Simulation summary

r2SCAN+SOC gives neutral $\mathrm{H_{i}}$ in TiNbSiGe (Cm) (32 atoms per supercell, pure elements as reference) (remark: doubtful: it includes the strain energy of another functional's geometry) a ΔE$_{f}$ of 0.83 eV.

r²SCAN gives neutral $\mathrm{O_{i}}$ in MnRhP$_{4}$ (P2/m) (24 atoms per supercell, pure elements as reference) (remark: doubtful: it includes the strain energy of another functional's geometry) a ΔE$_{f}$ of 1.71 eV.

MACE-MPA-0+D3(BJ) (machine-learned potential) predicts that ordered Mg$_{0.5}$Cd$_{0.5}$Cl$_{2}$ (C2/m) has a modulus of rigidity (Hill average) of 14.46 GPa, an E$_{Hill}$ of 36.43 GPa and a ν$_{H}$ of 0.259.

PBE gives InAl$_{2}$As$_{3}$ (Imm2) a formation energy of -0.40 eV atom⁻¹.

SCAN predicts that Si substituting for P (next to 3 Al and 1 Ga) in Ga2AlP2As (P3m1) (1 in 8) (remark: doubtful: it includes the strain energy of another functional's geometry) has an energy of substitution of 2.50 eV.

PBEsol predicts that a Li$_{2}$HCl(11-20) slab (R-3m) (film 11.6 angstroms in thickness) has a surface energy of 0.32 J/m².

When Ta2O5 (phase not stated) is measured, the electron affinity is 3.3 eV. PBEsol gives a Ta$_{2}$O$_{5}$(010) slab (Cmmm) (film 19.5 angstroms in thickness) an EA of 4.75 eV.

PET-MAD-S 1.6+D3(BJ) (machine-learned potential) predicts that ordered Sn$_{0.2}$Si$_{0.8}$C (Cm) has an atomic volume of 11.4 Å³ per atom.

PBE+D3(BJ) gives a sheet of SnPtS$_{2}$Se$_{2}$ (Pm) (2 layers thick) (remark: doubtful) an ionisation energy of 5.24 eV.

PBEsol predicts that $\mathrm{Ag_{Zn}}$ (site 3 of 3) in MgZn$_{2}$O$_{3}$ (Pmm2) (12.5% Ag-doped) has a M$_{tot}$ per cell of 1 μ_B and a maximum spin magnetic moment on a single atom of 0.274 μ_B.

PBE gives a VMoN$_{2}$(10-10) slab (P6$_{3}$/mmc) (film 9.7 angstroms in thickness) a WF of 4.59 eV.

r²SCAN predicts that the (100) surface of SiSn (Imm2) (8.4 Å film, hydrogen-capped) has a surface formation energy with respect to the bulk and H$_{2}$ molecules of 0.197 J/m².